formula & case & method & remark & result \\
\hline
gas-phase reaction TiCl3I → TiCl2I + Cl & - & a collision-limit estimate on r²SCAN-D4//PBE0-D3(BJ) & not checked against measurements & log10 of the upper-bound first-order rate constant (s⁻¹) in the high-pressure limit at 200 °C -27.3; log10 of the upper-bound first-order rate constant (s⁻¹) in the high-pressure limit at 300 °C -19.5; log10 of the upper-bound first-order rate constant (s⁻¹) in the high-pressure limit at 400 °C -14.1 \\
gas-phase reaction YCp3(PH3) → YCp3 + PH3 & - & a collision-limit estimate on PBE0-D3(BJ) & not checked against measurements & log10 of the upper-bound first-order rate constant (s⁻¹) in the high-pressure limit at 200 °C 11.7; log10 of the upper-bound first-order rate constant (s⁻¹) in the high-pressure limit at 300 °C 12.6 \\
the gas-phase reaction Pt(EtCp)Me3 → PtMe3 + EtCp & - & a collision-limit estimate on ωB97M(2)//PBE0-D3(BJ) & not checked against measurements; far from the other functionals & log10 of the upper-bound first-order rate constant (s⁻¹) in the high-pressure limit at 200 °C -16.6; log10 of the upper-bound first-order rate constant (s⁻¹) in the high-pressure limit at 300 °C -10.0; log10 of the upper-bound first-order rate constant (s⁻¹) in the high-pressure limit at 400 °C -5.3 \\
the gas-phase reaction InMe2(NEt2) → InMe2 + NEt2 & - & a collision-limit estimate on ωB97M-V//PBE0-D3(BJ) & not checked against measurements & log10 of the upper-bound first-order rate constant (s⁻¹) in the high-pressure limit at 200 °C -8.8; log10 of the upper-bound first-order rate constant (s⁻¹) in the high-pressure limit at 300 °C -3.8; log10 of the upper-bound first-order rate constant (s⁻¹) in the high-pressure limit at 400 °C -0.3 \\
gas-phase reaction MoCl5(NMe3) → MoCl5 + NMe3 & - & a collision-limit estimate on CCSD(T)//PBE0-D3(BJ) & not checked against measurements & log10 of the upper-bound first-order rate constant (s⁻¹) in the high-pressure limit at 200 °C 7.9; log10 of the upper-bound first-order rate constant (s⁻¹) in the high-pressure limit at 300 °C 9.7; log10 of the upper-bound first-order rate constant (s⁻¹) in the high-pressure limit at 400 °C 11.0 \\
gas-phase reaction HfF4(NH2Me) → HfF4 + MeNH2 & - & a collision-limit estimate on r²SCAN-D4//PBE0-D3(BJ) & not checked against measurements & log10 of the upper-bound first-order rate constant (s⁻¹) in the high-pressure limit at 200 °C 5.5; log10 of the upper-bound first-order rate constant (s⁻¹) in the high-pressure limit at 300 °C 7.6; log10 of the upper-bound first-order rate constant (s⁻¹) in the high-pressure limit at 400 °C 9.1 \\
the gas-phase reaction BCpCl2 → BCl2 + Cp & - & a collision-limit estimate on r²SCAN-D4//PBE0-D3(BJ) & not checked against measurements & log10 of the upper-bound first-order rate constant (s⁻¹) in the high-pressure limit at 200 °C -16.6; log10 of the upper-bound first-order rate constant (s⁻¹) in the high-pressure limit at 300 °C -10.3; log10 of the upper-bound first-order rate constant (s⁻¹) in the high-pressure limit at 400 °C -5.9 \\
gas-phase reaction Sn(NMe2)3(OiPr) → Sn(NMe2)2(OiPr) + NMe2 & - & a collision-limit estimate on ωB97M-V//PBE0-D3(BJ) & not checked against measurements & log10 of the upper-bound first-order rate constant (s⁻¹) in the high-pressure limit at 200 °C -6.4; log10 of the upper-bound first-order rate constant (s⁻¹) in the high-pressure limit at 300 °C -1.7; log10 of the upper-bound first-order rate constant (s⁻¹) in the high-pressure limit at 400 °C 1.5 \\
gas-phase reaction InH3(PMe3) → InH3 + PMe3 & - & a collision-limit estimate on CCSD(T)//PBE0-D3(BJ) & not checked against measurements & log10 of the upper-bound first-order rate constant (s⁻¹) in the high-pressure limit at 200 °C 7.7; log10 of the upper-bound first-order rate constant (s⁻¹) in the high-pressure limit at 300 °C 9.3; log10 of the upper-bound first-order rate constant (s⁻¹) in the high-pressure limit at 400 °C 10.4 \\
the gas-phase reaction LaCp2(OiPr) → LaCp2 + OiPr & - & a collision-limit estimate on PBE0-D3(BJ) & not checked against measurements & log10 of the upper-bound first-order rate constant (s⁻¹) in the high-pressure limit at 200 °C -32.5; log10 of the upper-bound first-order rate constant (s⁻¹) in the high-pressure limit at 300 °C -23.7; log10 of the upper-bound first-order rate constant (s⁻¹) in the high-pressure limit at 400 °C -17.5 \\
gas-phase reaction GeF4(NH3) → GeF4 + NH3 & - & a collision-limit estimate on PBE0-D3(BJ) & not checked against measurements & log10 of the upper-bound first-order rate constant (s⁻¹) in the high-pressure limit at 200 °C 9.3; log10 of the upper-bound first-order rate constant (s⁻¹) in the high-pressure limit at 300 °C 10.6; log10 of the upper-bound first-order rate constant (s⁻¹) in the high-pressure limit at 400 °C 11.5 \\
gas-phase reaction SiH2(PMe3) → SiH2 + PMe3 & - & a collision-limit estimate on ωB97M-V//PBE0-D3(BJ) & not checked against measurements & log10 of the upper-bound first-order rate constant (s⁻¹) in the high-pressure limit at 200 °C -0.1; log10 of the upper-bound first-order rate constant (s⁻¹) in the high-pressure limit at 300 °C 2.9; log10 of the upper-bound first-order rate constant (s⁻¹) in the high-pressure limit at 400 °C 5.0 \\
gas-phase reaction [AlCl2(OEt)]2 → 2 AlCl2(OEt) & - & a collision-limit estimate on ωB97M-V//PBE0-D3(BJ) & not checked against measurements & log10 of the upper-bound first-order rate constant (s⁻¹) in the high-pressure limit at 200 °C -11.5; log10 of the upper-bound first-order rate constant (s⁻¹) in the high-pressure limit at 300 °C -5.8; log10 of the upper-bound first-order rate constant (s⁻¹) in the high-pressure limit at 400 °C -1.8 \\
the gas-phase reaction Cu(acac)(N2) → Cu(acac) + N2 & acac: acetylacetonato & a collision-limit estimate on CCSD(T)//PBE0-D3(BJ) & not checked against measurements & log10 of the upper-bound first-order rate constant (s⁻¹) in the high-pressure limit at 200 °C 9.0; log10 of the upper-bound first-order rate constant (s⁻¹) in the high-pressure limit at 300 °C 10.4; log10 of the upper-bound first-order rate constant (s⁻¹) in the high-pressure limit at 400 °C 11.3 \\
the gas-phase reaction P(OiPr)3 → P(OiPr)2 + OiPr & - & a collision-limit estimate on ωB97M(2)//PBE0-D3(BJ) & not checked against measurements & log10 of the upper-bound first-order rate constant (s⁻¹) in the high-pressure limit at 200 °C -23.3; log10 of the upper-bound first-order rate constant (s⁻¹) in the high-pressure limit at 300 °C -15.6; log10 of the upper-bound first-order rate constant (s⁻¹) in the high-pressure limit at 400 °C -10.1 \\
gas-phase reaction MgCp2(NH3) → MgCp2 + NH3 & - & a collision-limit estimate on PBE0-D3(BJ) & not checked against measurements & log10 of the upper-bound first-order rate constant (s⁻¹) in the high-pressure limit at 200 °C 12.0; log10 of the upper-bound first-order rate constant (s⁻¹) in the high-pressure limit at 300 °C 12.7; log10 of the upper-bound first-order rate constant (s⁻¹) in the high-pressure limit at 400 °C 13.1 \\
gas-phase reaction Ge(NMe2)2 → Ge(NMe2) + NMe2 & - & a collision-limit estimate on CCSD(T)//PBE0-D3(BJ) & not checked against measurements & log10 of the upper-bound first-order rate constant (s⁻¹) in the high-pressure limit at 200 °C -12.0; log10 of the upper-bound first-order rate constant (s⁻¹) in the high-pressure limit at 300 °C -6.5; log10 of the upper-bound first-order rate constant (s⁻¹) in the high-pressure limit at 400 °C -2.7 \\
the gas-phase reaction [PbCl2]2 → 2 PbCl2 & - & a collision-limit estimate on CCSD(T)//PBE0-D3(BJ) & not checked against measurements & log10 of the upper-bound first-order rate constant (s⁻¹) in the high-pressure limit at 200 °C 4.2; log10 of the upper-bound first-order rate constant (s⁻¹) in the high-pressure limit at 300 °C 6.7; log10 of the upper-bound first-order rate constant (s⁻¹) in the high-pressure limit at 400 °C 8.5 \\
gas-phase reaction AlMe2(SMe) → AlMe2 + SMe & - & a collision-limit estimate on CCSD(T)//PBE0-D3(BJ) & not checked against measurements & log10 of the upper-bound first-order rate constant (s⁻¹) in the high-pressure limit at 200 °C -24.7; log10 of the upper-bound first-order rate constant (s⁻¹) in the high-pressure limit at 300 °C -17.3; log10 of the upper-bound first-order rate constant (s⁻¹) in the high-pressure limit at 400 °C -12.1 \\
gas-phase reaction AuMe(OH2) → AuMe + H2O & - & a collision-limit estimate on PBE0-D3(BJ) & not checked against measurements & log10 of the upper-bound first-order rate constant (s⁻¹) in the high-pressure limit at 200 °C 8.8; log10 of the upper-bound first-order rate constant (s⁻¹) in the high-pressure limit at 300 °C 10.0; log10 of the upper-bound first-order rate constant (s⁻¹) in the high-pressure limit at 400 °C 10.9 \\
gas-phase reaction [BeCl2]2 → 2 BeCl2 & - & a collision-limit estimate on CCSD(T)//PBE0-D3(BJ) & not checked against measurements & log10 of the upper-bound first-order rate constant (s⁻¹) in the high-pressure limit at 200 °C 5.6; log10 of the upper-bound first-order rate constant (s⁻¹) in the high-pressure limit at 300 °C 7.5; log10 of the upper-bound first-order rate constant (s⁻¹) in the high-pressure limit at 400 °C 8.9 \\
the gas-phase reaction SnCl4(NH2Me) → SnCl4 + MeNH2 & - & a collision-limit estimate on r²SCAN-D4//PBE0-D3(BJ) & not checked against measurements & log10 of the upper-bound first-order rate constant (s⁻¹) in the high-pressure limit at 200 °C 8.8; log10 of the upper-bound first-order rate constant (s⁻¹) in the high-pressure limit at 300 °C 10.4; log10 of the upper-bound first-order rate constant (s⁻¹) in the high-pressure limit at 400 °C 11.4 \\
the gas-phase reaction SiH3F → SiH2F + H & - & a collision-limit estimate on ωB97M-V//PBE0-D3(BJ) & not checked against measurements & log10 of the upper-bound first-order rate constant (s⁻¹) in the high-pressure limit at 200 °C -26.4; log10 of the upper-bound first-order rate constant (s⁻¹) in the high-pressure limit at 300 °C -18.8; log10 of the upper-bound first-order rate constant (s⁻¹) in the high-pressure limit at 400 °C -13.4 \\
gas-phase reaction Hf(NMe2)3(StBu) → Hf(NMe2)3 + StBu & - & a collision-limit estimate on PBE0-D3(BJ) & not checked against measurements & log10 of the upper-bound first-order rate constant (s⁻¹) in the high-pressure limit at 200 °C -23.3; log10 of the upper-bound first-order rate constant (s⁻¹) in the high-pressure limit at 300 °C -15.8; log10 of the upper-bound first-order rate constant (s⁻¹) in the high-pressure limit at 400 °C -10.5 \\
gas-phase reaction WF5(hmds) → WF5 + hmds & hmds: bis(trimethylsilyl)amido & a collision-limit estimate on r²SCAN-D4//PBE0-D3(BJ) & not checked against measurements & log10 of the upper-bound first-order rate constant (s⁻¹) in the high-pressure limit at 200 °C -17.4; log10 of the upper-bound first-order rate constant (s⁻¹) in the high-pressure limit at 300 °C -10.5; log10 of the upper-bound first-order rate constant (s⁻¹) in the high-pressure limit at 400 °C -5.7 \\
gas-phase reaction InCl2(OSiH3) → InCl2 + OSiH3 & - & a collision-limit estimate on r²SCAN-D4//PBE0-D3(BJ) & not checked against measurements & log10 of the upper-bound first-order rate constant (s⁻¹) in the high-pressure limit at 200 °C -18.4; log10 of the upper-bound first-order rate constant (s⁻¹) in the high-pressure limit at 300 °C -11.9; log10 of the upper-bound first-order rate constant (s⁻¹) in the high-pressure limit at 400 °C -7.3 \\
gas-phase reaction [BaCl2]2 → 2 BaCl2 & - & a collision-limit estimate on PBE0-D3(BJ) & not checked against measurements & log10 of the upper-bound first-order rate constant (s⁻¹) in the high-pressure limit at 200 °C -5.6; log10 of the upper-bound first-order rate constant (s⁻¹) in the high-pressure limit at 300 °C -1.3; log10 of the upper-bound first-order rate constant (s⁻¹) in the high-pressure limit at 400 °C 1.6 \\
gas-phase reaction InCl2(NHMe) → InCl2 + NHMe & - & a collision-limit estimate on CCSD(T)//PBE0-D3(BJ) & not checked against measurements & log10 of the upper-bound first-order rate constant (s⁻¹) in the high-pressure limit at 200 °C -9.9; log10 of the upper-bound first-order rate constant (s⁻¹) in the high-pressure limit at 300 °C -4.8; log10 of the upper-bound first-order rate constant (s⁻¹) in the high-pressure limit at 400 °C -1.3 \\
gas-phase reaction Cu(nacnac)(CNMe) → Cu(nacnac) + CNMe & CNMe: methyl isocyanide, nacnac: N,N'-dimethyl-2,4-pentanediiminato & a collision-limit estimate on PBE0-D3(BJ) & not checked against measurements & log10 of the upper-bound first-order rate constant (s⁻¹) in the high-pressure limit at 200 °C 0.7; log10 of the upper-bound first-order rate constant (s⁻¹) in the high-pressure limit at 300 °C 3.6; log10 of the upper-bound first-order rate constant (s⁻¹) in the high-pressure limit at 400 °C 5.6 \\
gas-phase reaction [GaMe2(OtBu)]2 → 2 GaMe2(OtBu) & - & a collision-limit estimate on PBE0-D3(BJ) & not checked against measurements & log10 of the upper-bound first-order rate constant (s⁻¹) in the high-pressure limit at 200 °C 0.1; log10 of the upper-bound first-order rate constant (s⁻¹) in the high-pressure limit at 300 °C 3.7; log10 of the upper-bound first-order rate constant (s⁻¹) in the high-pressure limit at 400 °C 6.3 \\
gas-phase reaction InI → In + I & - & a collision-limit estimate on PBE0-D3(BJ) & not checked against measurements; spin-orbit coupling is treated only roughly & log10 of the upper-bound first-order rate constant (s⁻¹) in the high-pressure limit at 200 °C -19.9; log10 of the upper-bound first-order rate constant (s⁻¹) in the high-pressure limit at 300 °C -14.0; log10 of the upper-bound first-order rate constant (s⁻¹) in the high-pressure limit at 400 °C -9.8 \\
gas-phase reaction GeFCl3 → GeFCl2 + Cl & - & a collision-limit estimate on ωB97M-V//PBE0-D3(BJ) & not checked against measurements & log10 of the upper-bound first-order rate constant (s⁻¹) in the high-pressure limit at 200 °C -23.6; log10 of the upper-bound first-order rate constant (s⁻¹) in the high-pressure limit at 300 °C -16.5; log10 of the upper-bound first-order rate constant (s⁻¹) in the high-pressure limit at 400 °C -11.4 \\